First-principles data

Formula & Symmetry & Theory & Result \\
\hline
monoclinic C$_{9}$H$_{11}$NO$_{5}$ & P2$_{1}$ & r2SCAN+rVV10 & electron DOS mass m$_{de}$ 7.7 m0; conduction-band effective DOS at 300 K 5.4e+20 cm⁻³; CB1–CB2 separation 0.02 eV; effective mass of holes 4.1 m0; density of states effective mass of holes 4.2 m0; valence-band effective DOS at 300 K 2.2e+20 cm⁻³ \\
monoclinic C$_{11}$H$_{8}$Br$_{2}$ & P2$_{1}$ & r2SCAN+rVV10 & electron DOS mass m$_{de}$ 3.5 m0; conduction-band effective DOS at 300 K 1.7e+20 cm⁻³; CB1–CB2 separation 0.00 eV; effective mass of holes 5.0 m0; density of states effective mass of holes 6.2 m0; valence-band effective DOS at 300 K 3.9e+20 cm⁻³ \\
ZnRhF6 & P-31c & r2SCAN & electron DOS mass m$_{de}$ 14 m0; conduction-band effective DOS at 300 K 1.3e+21 cm⁻³; CB1–CB2 separation within the CBM spin channel 1.86 eV; effective mass of holes 21 m0; density of states effective mass of holes 34 m0; valence-band effective DOS at 300 K 5.1e+21 cm⁻³ \\
trigonal Rb$_{2}$Ga$_{2}$Sb$_{2}$O$_{7}$ & P$\bar{3}$m1 & r2SCAN & electron DOS mass m$_{de}$ 1.4 m0; conduction-band effective DOS at 300 K 4e+19 cm⁻³; CB1–CB2 separation 1.06 eV; effective mass of holes 4.9 m0; density of states effective mass of holes 8.4 m0; valence-band effective DOS at 300 K 6.1e+20 cm⁻³ \\
triclinic CuGe$_{12}$Si$_{16}$P$_{3}$ & P1 & r2SCAN & electron DOS mass m$_{de}$ 0.71 m0; conduction-band effective DOS at 300 K 1.5e+19 cm⁻³; CB1–CB2 separation 0.19 eV; effective mass of holes 0.37 m0; density of states effective mass of holes 0.88 m0; valence-band effective DOS at 300 K 2.1e+19 cm⁻³ \\
monoclinic Mg$_{2}$MnSbO$_{6}$ & P2$_{1}$/m & r2SCAN+U & electron DOS mass m$_{de}$ 3.6 m0; conduction-band effective DOS at 300 K 1.7e+20 cm⁻³; CB1–CB2 separation within the CBM spin channel 1.33 eV; effective mass of holes 4.3 m0; density of states effective mass of holes 4.8 m0; valence-band effective DOS at 300 K 2.6e+20 cm⁻³ \\
tetragonal Cs$_{2}$TcCl$_{5}$F & I4mm & r2SCAN+rVV10 & electron DOS mass m$_{de}$ 15 m0; conduction-band effective DOS at 300 K 1.5e+21 cm⁻³; CB1–CB2 separation within the CBM spin channel 0.09 eV; effective mass of holes 6.1 m0; density of states effective mass of holes 6.1 m0; valence-band effective DOS at 300 K 3.8e+20 cm⁻³ \\
PbTiWO6 & P-31c & r2SCAN & electron DOS mass m$_{de}$ 3.1 m0; conduction-band effective DOS at 300 K 1.4e+20 cm⁻³; CB1–CB2 separation 0.06 eV; effective mass of holes 0.66 m0; density of states effective mass of holes 0.65 m0; valence-band effective DOS at 300 K 1.3e+19 cm⁻³ \\